* Ga₂K (Imma, no. 74): PBEsol with the coupling to phonons Sommerfeld coefficient 8.82 mJ/(mol K²)
* Th₃C₂N (P3̄m1, no. 164): PBEsol with the coupling to phonons Sommerfeld coefficient 11.23 mJ/(mol K²)
* C49 hafnium digermanide: PBEsol with the coupling to phonons Sommerfeld coefficient 3.00 mJ/(mol K²)
* SnSc₃N (Pm3̄m, no. 221): PBEsol with the coupling to phonons Sommerfeld coefficient 9.28 mJ/(mol K²)